First-principles data

| Compound | Space group | Case | Functional | Result |
|---|---|---|---|---|
| Sn<sub>2</sub>InAu<sub>4</sub> | Pbam, #55 | Hg substituting for In, substitution level 1/4 | r2SCAN | lattice constant a 7.600 Å; lattice constant b 10.34 Å; lattice constant c 4.051 Å; mean distance from the doped site to its 6 nearest neighbours 2.872 Å; change in volume per atom -0.246 % |
| Sn<sub>2</sub>GeS<sub>3</sub>Se<sub>3</sub> | P3m1, #156 | neutral S-on-Ge antisite defect, 36-site supercell | rVV10 | calculated gap between filled and empty levels 0.190 eV |